r2SCAN+rVV10 on rev-vdW-DF2 geometries predicts that an ordered monolayer of the carboxylic acid C5H10O2 (R-COOH → RCOO* + ½ H2, R = butyl) on bare Ru(0001) (4.54 molecules per nm², 2 per cell) (remark: this kind of calculation missed its lab check; such changes were mostly too negative) has a change in work function on coating of -1.58 eV.
PBEsol on r2SCAN+rVV10 geometries predicts that an unsupported 8-cation-layer HfO2 (112) slab cleaved from the tetragonal P42/nmc phase (indexed on a 3.6 × 3.6 × 5.2 Å cell, with 1 HF taken up on each face per 36 Å² cell) (remark: not checked against measurements; it may have no barrier to the lower form; only metastable) has a surface energy (mean of both faces, relative to the crystal and free HF at 0 K) of 0.42 J/m², an energy relative to the bulk monoclinic (P21/c) phase and free HF at 0 K of 255.0 meV per cation and an energy change from the bare film (per HF taken up, negative if favorable) of -2.906 eV.
r2SCAN molecular dynamics predicts that one impact of a neutral 25 eV Ar atom on initially bare Si(100), with buckled dimers (p(2×2)), after adding 10.2 Cl per nm² (incident along the normal, on a line that passes 1.55 Å from Cl 0.7 Å below the top and 1.81 Å from Cl 1.9 Å below the top, slab at 0 K) (remark: one trajectory, not a mean) has a greatest depth of the Ar (below the host's highest atom, negative above it) of 4.12 Å, a closest approach of the projectile to any Cl atom of 1.92 Å, a closest approach of the projectile to any Si atom of 2.10 Å, a greatest recoil energy of any of the slab's Si atoms of 1.62 eV and a greatest recoil energy of any of the slab's Cl atoms of 5.42 eV.
transition-state theory on optB88-vdW//r2SCAN+rVV10 gives the reaction O-H* + MoO2Cl2 → O-MoO2Cl* + HCl at a full inhibitor layer of ethanethiol (bound by EtSH + OH* → C2H5S* + H2O; 4.5 per nm²), less one molecule per cell, on a-Al2O3 (7.2 OH/nm²) (1.11 nm² cell, gas at 10 Pa) (remark: not checked against measurements; one patch of a glass that a learned potential made; the slab has a lower form; with estimated vibrations) a Arrhenius activation energy of the reaction from the adsorbed state (400 °C) of 0.57 eV, a log10 of the rate constant of the reaction from the adsorbed state in s⁻¹ (400 °C) of 8.9, a log10 of the reverse rate constant in s⁻¹ (400 °C) of 10.8 and a log10 of the reaction probability per collision (400 °C) of -0.8.
r2SCAN meta-GGA predicts that a Ga atom (with a share of the trapped electrons; neighbours O at 1.91 and 1.98 Å; nearest metal Zn at 2.57 Å; 2.39 Å from the defect) at an O vacancy holding one H (charge -1; as H on metal; the missing O was bonded to 3 In and 1 Ga; nearest metals In at 2.1 Å, In at 2.3 Å, Ga at 2.4 Å, In at 2.6 Å and Ga at 3.7 Å) in amorphous InGaZnO4 (remark: not checked against measurements; a learned potential made the glass; metals trap two of the electrons, and in HSE06 such forms are almost never as stable as charge +1; without the cell's charged background, about 0.2 eV higher per unit of positive charge; with the core hole its sign may differ) has an initial-state Ga 1s binding-energy shift (relative to its element's mean in the defect-free film) of 0.34 eV and an initial-state Ga 1s binding-energy shift (relative to the same atom without the defect) of 0.02 eV.
harmonic transition-state theory on r2SCAN+rVV10//rev-vdW-DF2 predicts that the reaction Ir(CH2CHCH2)2* → Ir(CH2CHCH2)(CH2CCH2)* + H* on Ir(111) (remark: the same calculation in rev-vdW-DF2 missed its lab check on barriers; the barrier may be far too high, as the path may not begin at the reactant's lowest pose) has a log10 of the forward rate constant in s⁻¹ (200 °C) of 9.0, a log10 of the forward rate constant in s⁻¹ (300 °C) of 9.8, a log10 of the forward rate constant in s⁻¹ (400 °C) of 10.3 and a log10 of the backward rate constant in s⁻¹ (300 °C, per site at unit coverages) of 5.8.
ωB97X-D3(BJ) predicts that gaseous AsFCl2⁺ (doublet, cation of: dichlorofluoroarsine) has a zero-point energy of 0.146 eV.
r2SCAN-D4//ωB97X-D3(BJ) gives the gas-phase dissociation GeMeF2 → GeMeF + F (remark: not checked against measurements) a bond dissociation energy at 0 K of 4.07 eV.
r2SCAN meta-GGA predicts that interstitial Ir in zinc-blende GaAs in F-43m (net spin 1 μB at charge 0 and 0 μB at charge -1) has a mass-weighted displacement ΔQ between the charge states (0/-1) of 5.88 amu^½ Å and a largest displacement of an atom between the charge states (0/-1) of 0.32 Å.
rev-vdW-DF2 predicts that Ni(EtCp) adsorbed on Ni/Si-terminated NiSi(111) (remark: this method missed its lab check) has a formation energy (against Ni(s), CH4(g) and H2(g)) of 4.96 eV.
DFT (PBEsol) predicts that the band of the antisymmetric N-H stretch of weakly hydrogen-bonded NH2 bonded to Si (4 modes per cell) at the reacting site before the step N-H* + SiMe3(NMe2) → N-SiMe2(NMe2)* + CH4 on β-Si3N4(0001) (NH2: 6.0 nm⁻², NH: 6.0 nm⁻²) (1.5 nm² cell) (remark: not checked against measurements) has an infrared intensity (per cell, field normal to the surface) of 30 km/mol.
r2SCAN on r2SCAN+rVV10 geometries predicts that an F atom (bonded to 3 Mo of the surface; one of 2 alike) of reacted F2 (split into 2 × F (on Mo)) on bare Mo(110) (coverage 0.89 per nm²) (remark: other products may be lower) has a Bader charge of F (ground state) of -0.74 e, a Bader charge of F (with the core hole, counting its charge) of -0.08 e, an adsorbate's gain of Bader electrons with the core hole (which overstates the charge transfer) of 0.36 and a range of the initial-state F 1s shifts over the like atoms (highest less lowest) of 0.06 eV.
optB88-vdW//r2SCAN+rVV10 gives the reaction [C5H12O2Si]H* + RuO4 → [C5H12O2Si]ORuO2(OH)* at a full inhibitor layer of trimethoxy(propyl)silane (bound by Si(nPr)(OMe)3 + H* → SiC5H13O2* + CH4O; 2.8 per nm²) on a-SiO2 (4.1 OH/nm²) (1.45 nm² cell) (remark: not checked against measurements; one patch of a glass that a learned potential made; the slab has a lower form) a reaction energy (from the separated reactants to the adsorbed products) of -0.97 eV.
DD-PBE0 gives interstitial F in amorphous In2O3 (at a site where it rests at charge -1 as a fluoride ion, with F bonded to In at 2.21 Å, In at 2.34 Å, Fermi level at the conduction band minimum, against ½F2) (remark: a learned potential made the glass; not checked against measurements; one site in one model) a formation energy (charge -1) of -2.88 eV.
RPBE//rev-vdW-DF2 gives N(CH3)2* on Al-terminated θ-CuAl2(001) with 13.7 O* per nm² already present (1.46 nm² cell) (remark: the same calculation in rev-vdW-DF2 missed its lab check on clean surfaces; the surface itself rearranges; the layer rearranges into a lower form than its reference; the layer has a lower arrangement that the search missed; may include a further rebuilding of the surface) a formation energy (against CH4(g), NH3(g) and H2(g)) of 0.92 eV and a change in adsorption energy from the clean surface (positive if weaker) of -0.97 eV.
r2SCAN+rVV10 gives tetragonal (P42/nmc) Hf0.5Zr0.5O2:Sr with Sr at a cation-site fraction of 6.25% and compensating V_O at an O-site fraction of 3.12% (clamped to the polar phase's (111) plane at 0% biaxial strain, in its own lowest orientation, one quasi-random Hf15Zr15Sr2O62 cell) (remark: the tetragonal cell is distorted, and is tetragonal only on average) a mean Born effective charge of Sr of 2.58 e, a mean Born effective charge of Hf of 5.25 e, a mean Born effective charge of Zr of 5.32 e and a mean Born effective charge of O of -2.64 e.
transition-state theory on rev-vdW-DF2//r2SCAN+rVV10 predicts that the reaction PH3(g) → PH2* + H* (dissociative adsorption) at the two atoms of one dimer (bare Si and bare Si) on clean Si(001)-2×1, with one C atom in the nearest like top site that isn't bonded to the site (2.36 nm² cell) (remark: r2SCAN+rVV10 missed its lab check on barriers) has a log10 of the rate constant of crossing the barrier in s⁻¹ (from the adsorbed state, 1000 °C) of 10.2.
r2SCAN+rVV10 with HSE06 band edges gives F at an interstitial site in InP (remark: a lower state may be missing) a transition level above valence band (+1/-1) of 0.15 eV and a transition level below conduction band (+1/-1) of 1.27 eV.
r2SCAN+rVV10 predicts that Al/Nb co-doped tetragonal HfO2 (P42/nmc) with 6.25% Al and 6.25% Nb on the cation sites (stress-free, one quasi-random Hf28Al2Nb2O64 cell) (remark: the tetragonal cell is distorted, and is tetragonal only on average; the cell is held, and may deform if free) has an effective polar phonon frequency of 266 cm-1.
RPBE//r2SCAN+rVV10 predicts that the removal of one surface atom as SiBr3(g) on initially bare Si0.5Ge0.5(100), with buckled dimers (p(2×2)), after adsorbing 8.2 Br per nm² (1.23 nm² cell) (remark: not checked against measurements; a rebuilt layer, which a real surface needn't reach; an upper bound; one random arrangement of the alloy) has a removal energy (at the easiest site found, with any ligands taken from the surface) of 0.62 eV.
BEEF-vdW on rescaled rev-vdW-DF2 geometries predicts that one Hf atom in W(100) (substitutional site, top surface layer) (remark: the same calculation in rev-vdW-DF2 missed its lab check on pure metals) has a substitution energy (Hf taken from solid Hf, W returned to solid W) of -1.44 eV and a segregation energy (from the like site 4.6 Å deep, negative if this site is favored) of -1.64 eV.
r2SCAN meta-GGA predicts that P substituting for Co at the Σ9 (221)[1-10] symmetric tilt grain boundary in fluorite CoSi2 (substituting for Co 1.4 Å from the boundary plane, one solute atom per 1.27 nm²) (remark: not checked against measurements) has a segregation energy from a substitutional site in bulk CoSi2 (negative if bound) of 0.33 eV.
ωB97X-D3(BJ) predicts that the gas-phase ligand-exchange reaction RhCl3 + AlH3 → RhHCl2 + AlH2Cl (remark: a ground state's spin is unsure) has a Rh-Cl distance (reacting bond in the first reactant) of 2.16 Å, a Rh-Cl Mayer bond order (reacting bond in the first reactant) of 1.09 and a Hirshfeld charge on the Rh in the first reactant of 0.47 e.
LAK on r2SCAN geometries predicts that an In atom (bonded to 4 O at 2.03 to 2.10 Å) in amorphous In-Ga-Zn oxide (In:Ga:Zn = 5:1:6) (defect-free, quenched sample 4) (remark: such values missed their lab check, which had only other elements; a learned potential made the glass) has a quadrupole coupling C_Q of ¹¹⁵In of 194 MHz.
rev-vdW-DF2 predicts that Cu(111) with adsorbed O3 (remark: some starts fell apart, so it may be short-lived) has a zero-point energy change on adsorption of 0.01 eV, a net Bader charge on the adsorbate of -1.07 e, a work function change on adsorption (one adsorbate per 0.9 nm²) of 0.48 eV and a highest harmonic wavenumber of the adsorbate of 752 cm-1.
r2SCAN with semicore states predicts that an In atom (bonded to 6 O at 2.12 to 2.35 Å) in amorphous In-Zn oxide (In:Zn = 1:3) (defect-free, quenched sample 4) (remark: such values missed their lab check, which had only other elements; a learned potential made the glass; the sign means little, as η is near 1) has a quadrupole coupling C_Q of ¹¹⁵In of 141 MHz.
r2SCAN+rVV10 gives Hf0.5Zr0.5O2:Ge (Pca2₁, Ge on 6.25% of cation sites) ((001) film at -2% biaxial strain, one quasi-random Hf15Zr15Ge2O64 cell, uniform polarization reversal with the polar and spacer layers swapping roles) (remark: this method missed its lab check; real films switch at far lower fields) an intrinsic coercive field from the path's steepest slope (forward) of 11.5 MV/cm and an intrinsic coercive field from the path's steepest slope (backward) of 11.1 MV/cm.
transition-state theory with Eckart tunneling on ωB97M-V//ωB97X-D3(BJ) predicts that the gas-phase reaction SiCl3(CH2CH2CH3) + Si(NH2)3 → SiCl2(CH2CH2CH3) + SiCl(NH2)3 (second reactant: a molecular model of a K centre, which is a threefold Si with an unpaired electron; surface modeled: silicon nitride) (remark: not checked against measurements) has a log10 of the rate constant in cm³ molecule⁻¹ s⁻¹ (100 °C, high-pressure limit) of -21.3, a log10 of the rate constant in cm³ molecule⁻¹ s⁻¹ (200 °C, high-pressure limit) of -20.1, a log10 of the rate constant in cm³ molecule⁻¹ s⁻¹ (300 °C, high-pressure limit) of -19.3 and a log10 of the rate constant in cm³ molecule⁻¹ s⁻¹ (400 °C, high-pressure limit) of -18.7.
r2SCAN+rVV10 gives the etch step *AlF2 + *F → AlF3(g) (the Al is an adatom, and takes F from the terrace) on RuAl(110) with a terrace F coverage of 1.0 nm⁻² (1.00 nm² cell) (remark: r2SCAN+rVV10's magnetism here may be an artefact) a Bader charge of the reacting Ru atom at the transition state of -2.01 e and a Bader charge of the reacting F atom at the transition state of -0.89 e.
ωB97M-V//ωB97X-D3(BJ) gives the gas-phase dissociative electron attachment e⁻ + SbCl2(NHMe) → SbCl(NHMe)⁻ + Cl (remark: not checked against measurements) a thermochemical threshold energy at 0 K of 1.96 eV.
r2SCAN+rVV10 with PBEsol's Born charges and ε∞ predicts that anatase TiO2 with 2 Dy for Ti and 1 O vacancy in 8 formula units (lowest arrangement found, stress-free, space group P1, the ideal anatase cell's axes a ≤ b, single domain at 0 K and fixed strain) (remark: this method missed its lab check; the anatase cell is probably only metastable; the anatase cell is partly reconstructed) has a mean static permittivity of 20.8, a static permittivity along a of 16.9, a static permittivity along b of 23.5 and a static permittivity along c of 22.0.
r2SCAN-D4//ωB97X-D3(BJ) gives the gas-phase dissociative ionization e⁻ + IrF(CO)2 → IrF(CO) + CO⁺ + 2 e⁻ (remark: not checked against measurements; includes a large, rough spin-orbit shift) a thermochemical threshold energy at 0 K of 16.74 eV.